Simulation summary

the reaction Mo(CH2CHCH2)Cp(CO)2* → Mo(CH2CHCH2)Cp(CO)* + CO* on Mo(110) precovered with 9.1 NH per nm², 1.75 nm² cell by rev-vdW-DF2 (remark: the layer has a lower arrangement that the search missed) -> Mo-C distance in the transition state (breaking bond) 2.85 Å, magnitude of the transition state's imaginary frequency (rigid slab) 146 cm-1, net Bader charge on the adsorbate in the transition state -2.49 e, zero-point correction to the forward barrier -0.03 eV